First-principles data

[r2SCAN meta-GGA] NbMoB (Cmcm), (150) surface: WF = 4.52 eV
[r2SCAN meta-GGA] MgRuSi (Pnma), (001) surface: WF = 3.96 eV
[r2SCAN meta-GGA] hexagonal Re₃Tc(0001) surface (P6₃/mmc, hexagonal): WF = 4.88 eV
[r2SCAN meta-GGA] orthorhombic molybdenum monoboride(130) surface: WF = 4.71 eV
[r2SCAN meta-GGA] tetragonal Ti₂MoAl(114) surface (I4/mmm, tetragonal): WF = 4.41 eV
[r2SCAN meta-GGA] YRu2B2C (I4/mmm), (112) surface: WF = 4.17 eV
[r2SCAN meta-GGA] hexagonal ScMgTl(101̄2) surface (P6₃/mmc, hexagonal): WF = 3.91 eV
[r2SCAN meta-GGA] cubic La₃Ga(110) surface (Pm3̄m, cubic): WF = 2.53 eV